Crystal & Symmetry & System & Method & Remark & Result & experiment \\
\hline
VPt2Pd6 & Fmmm & neutral Pt vacancy, 27-atom cell, from the pure elements & r²SCAN+SOC & doubtful: it includes the strain energy of another functional's geometry & E_form 1.27 eV & - \\
Al2 Sc3 Zn9 & #12 & lutetium dopant on a scandium site (12-fold site), 1 of 6 replaced & DFT (r2SCAN) & - & unit cell dimension a 12.84 angstrom; b lattice parameter 9.154 angstrom; lattice constant c 4.111 angstrom; average of the 12 shortest interatomic distances from the doping site 3.090 angstrom; relative variation of the volume per atom 0.723 % & - \\
Pt1 Sr1 Zn1 & #187 & - & MACE-MPA-0 (machine-learned potential) & - & atomic volume 24.3 A^3/atom & - \\
Ni3 Pt1(10-10) slab & #166 & film 5.3 angstroms in thickness & DFT (LDA) & doubtful: it includes the strain energy of another functional's geometry & surface energy σ 2.74 J/m2 & - \\
BeCd4Te5 & Imm2 & neutral Te vacancy (next to 2 Be and 2 Cd), 30-atom cell & GW (G0W0 from r²SCAN) & - & calculated largest eigenvalue gap in the neighborhood of the Fermi level 2.090 eV; calculated energy gap between occupied and unoccupied states 2.090 eV & - \\
Ba1 Cl1 N3 & #11 & neutral nitrogen-on-chlorine antisite defect, 30-atom supercell & B1WC & - & calculated largest eigenvalue gap in the neighborhood of the Fermi level 2.570 eV; calculated energy gap between occupied and unoccupied states 2.570 eV; net μ_spin per cell 2 Bohr magnetons; largest atomic spin magnetic moment 1.186 Bohr magnetons & - \\
Ag1 Al4 Cu2 Ir1 & #156 & neutral aluminum-on-silver antisite defect, 32-atom supercell & DFT (LDA) & - & electronic density of states near the Fermi level (within about 0.4 eV) 0.245 states/eV per atom & - \\
hcp nickel(11-20) slab & - & film 7.3 angstroms in thickness & DFT (LDA) & doubtful: it includes the strain energy of another functional's geometry & surface energy σ 2.85 J/m2 & Ni (Fm-3m): mean surface energy = 2.28 J/m² (crystal-vapor) \\
AuSn3Sb2 & I4/mmm & Mg substituting for Sn (next to 4 Au and 2 Sb), 1 in 15 & DFT (r2SCAN) & - & unit cell dimension a 4.237 angstrom; lattice constant c 17.93 angstrom; average of the 6 shortest interatomic distances from the doping site 3.005 angstrom; relative variation of the volume per atom -0.185 % & - \\
Al3 Ga1 In2 Sb6 & #6 & arsenic dopant on an antimony site (site 4 of 6), 1 of 24 replaced & r²SCAN+rVV10 & - & substitution energy E_sub -0.43 eV & - \\
B2 Fe5 Si1 & #140 & nickel dopant on an iron site (3-fold site), 1 of 20 replaced & PBEsol+DMFT & - & largest local d moment surviving at long times in the paramagnet 1.166 Bohr magnetons; largest equal-time local magnetic moment of any d shell 2.035 Bohr magnetons & - \\
Ga1 N2 Y1(11-20) slab & #156 & film 7.0 angstroms in thickness & vdW-DF & - & CBM depth below vacuum 2.02 eV & - \\
rock salt chromium mononitride & - & aluminum dopant on a chromium site, x_Al = 6.25% & HLE17 & not the ground state & electronic density of states near the Fermi level (within about 0.4 eV) 0.244 states/eV per atom; spin polarization near E_F 79.84 %; net μ_spin per cell 44.67 Bohr magnetons; largest atomic spin magnetic moment 3.053 Bohr magnetons & - \\
Mg3Pt7 & - & (100) film, about 14 Å thick ({110} on the underlying cubic axes), with Zn for the outermost Mg & DFT (r2SCAN) & - & calculated band gap E_g 0.00 eV & - \\
N3 Sc2 Zr1 & - & (001)-cut slab, slab thickness ca. 10 Å, Miller indices {110} in the underlying cubic lattice, Al substitution at the outermost Sc positions & hybrid DFT (HSE06) & - & electronic density of states near the Fermi level (within about 0.2 eV) 0.272 states/eV per atom & - \\
P2 Pd1 Rh1 Sr1 & #119 & zinc dopant on a palladium site, 1 of 5 replaced & r²SCAN+SOC & - & electronic density of states near the Fermi level (within about 0.4 eV) 0.536 states/eV per atom & - \\